| formula | symmetry | case | method | remark | result |
|---|---|---|---|---|---|
| alpha-Al2O3 | R-3c | Cl on O's site next to Zn on Al's site, in its lowest form at each charge | DD-r2SCAN | the supercell may bias an open shell's anisotropy; not checked against measurements | biaxial strain coefficient of the formation energy ((001) plane, tensile strain positive) in charge state +1, Fermi energy at the valence-band maximum -395 meV/%; strain derivative of the defect formation energy for uniaxial stress along [100] (tensile strain positive), charge state +1, EF at the VBM, minimum over defect orientations -159 meV/%; max. dE_f/dε over orientations (uniaxial stress ∥ [100], tensile ε > 0, q = +1, EF = E_VBM) -118 meV/% |
| ferroelectric orthorhombic HfO₂ | - | defect pair of Sr incorporated on the Hf sublattice and Sr incorporated on the Hf sublattice, ground-state structure at each charge state q | DD-r2SCAN | the supercell may bias an open shell's anisotropy; not checked against measurements | biaxial strain coefficient of the formation energy ((001) plane, tensile strain positive) in charge state -1, Fermi energy at the valence-band maximum -473 meV/%; linear coefficient of E_f(ε) for uniaxial stress in the [100] direction, ε > 0 in tension, charge state -1, εF at the VBM -102 meV/% |
| rutile SnO₂ | #136 | defect pair of Al incorporated on the Sn sublattice and Al incorporated on the Sn sublattice, ground-state structure at each charge state q | HSEsol | the supercell may bias an open shell's anisotropy; not checked against measurements | biaxial strain coefficient of the formation energy ((001) plane, tensile strain positive) in charge state -1, Fermi energy at the valence-band maximum 155 meV/%; linear coefficient of E_f(ε) for uniaxial stress in the [100] direction, ε > 0 in tension, charge state -1, εF at the VBM 31 meV/% |
| alpha-quartz SiO2 | P3221 | B on Si's site next to interstitial K, in its lowest form at each charge | DD-r2SCAN | the supercell may bias an open shell's anisotropy; not checked against measurements | biaxial strain coefficient of the formation energy ((001) plane, tensile strain positive) in charge state +1, Fermi energy at the valence-band maximum -147 meV/%; strain derivative of the defect formation energy for uniaxial stress along [100] (tensile strain positive), charge state +1, EF at the VBM, minimum over defect orientations -118 meV/%; max. dE_f/dε over orientations (uniaxial stress ∥ [100], tensile ε > 0, q = +1, EF = E_VBM) 14 meV/% |
| rock-salt MgO | - | defect pair of N incorporated on the O sublattice and N incorporated on the O sublattice, ground-state structure at each charge state q | hybrid DFT (HSE06) | the supercell may bias an open shell's anisotropy; not checked against measurements | biaxial strain coefficient of the defect formation energy ((001) plane, tensile positive), lowest value over all orientations, charge state -1, Fermi energy at the valence-band edge -110 meV/%; maximum dE_f/dε over defect orientations for biaxial tensile strain in the (001) plane, q = -1, EF at the VBM -82 meV/%; strain derivative of the defect formation energy for uniaxial stress along [110] (tensile strain positive), charge state -1, EF at the VBM, minimum over defect orientations -84 meV/%; max. dE_f/dε over orientations (uniaxial stress ∥ [110], tensile ε > 0, q = -1, EF = E_VBM) 6 meV/% |
| cubic Y2O3 | Ia-3 | Al on Y's site next to Al on Y's site, in its lowest form at each charge | hybrid DFT (HSE06) | the supercell may bias an open shell's anisotropy; unreliable, as a carrier is only weakly bound; not checked against measurements | biaxial strain coefficient of the defect formation energy ((001) plane, tensile positive), lowest value over all orientations, charge state -1, Fermi energy at the valence-band edge 154 meV/%; maximum dE_f/dε over defect orientations for biaxial tensile strain in the (001) plane, q = -1, EF at the VBM 242 meV/%; strain derivative of the defect formation energy for uniaxial stress along [110] (tensile strain positive), charge state -1, EF at the VBM, minimum over defect orientations 14 meV/%; max. dE_f/dε over orientations (uniaxial stress ∥ [110], tensile ε > 0, q = -1, EF = E_VBM) 147 meV/% |
| bixbyite In₂O₃ | - | defect pair of Ge incorporated on the In sublattice and N incorporated on the O sublattice, ground-state structure at each charge state q | DFT (r2SCAN) | the supercell may bias an open shell's anisotropy; not checked against measurements | biaxial strain coefficient of the defect formation energy ((001) plane, tensile positive), lowest value over all orientations, charge state +3, Fermi energy at the valence-band edge -115 meV/%; maximum dE_f/dε over defect orientations for biaxial tensile strain in the (001) plane, q = +3, EF at the VBM 62 meV/%; strain derivative of the defect formation energy for uniaxial stress along [110] (tensile strain positive), charge state +3, EF at the VBM, minimum over defect orientations -85 meV/%; max. dE_f/dε over orientations (uniaxial stress ∥ [110], tensile ε > 0, q = +3, EF = E_VBM) 49 meV/% |